Q: What does RPA@r²SCAN give for zinc-blende BeO?
A: The energy relative to the P42/mnm structure is -15.02 meV/atom.

Task: estimate the DFT (LDA) result for zinc-blende MgS.
Answer: energy relative to the P42/mnm structure -24.26 meV/atom